Q: What does DFT-r2SCAN give for trigonal YCuZnP2 (P3m1)?
A: The highest phonon frequency is 355 cm-1, the highest longitudinal phonon frequency at gamma is 349 cm-1, the mean phonon frequency is 193 cm-1, the Debye temperature of the mean phonon frequency is 371 K, the widest phonon gap is 37 cm-1 and the zero point energy is 35.9 meV/atom.

Q: What does r2SCAN+rVV10 give for chalcopyrite MgGeSb2?
A: The highest phonon frequency is 275 cm-1, the highest longitudinal phonon frequency at gamma is 275 cm-1, the mean phonon frequency is 156 cm-1, the Debye temperature of the mean phonon frequency is 300 K, the widest phonon gap is 55 cm-1 and the zero point energy is 29.1 meV/atom.

Q: What does DFT-r2SCAN give for monoclinic HoMoO4F (P21/c)?
A: The highest phonon frequency is 997 cm-1, the highest longitudinal phonon frequency at gamma is 997 cm-1, the mean phonon frequency is 361 cm-1, the Debye temperature of the mean phonon frequency is 692 K, the widest phonon gap is 237 cm-1 and the zero point energy is 67.1 meV/atom.

Task: estimate the DFT-r2SCAN result for trigonal LaPtAlO6 (P312) (remark: may be too low, without LO-TO splitting).
Answer: highest phonon frequency 705 cm-1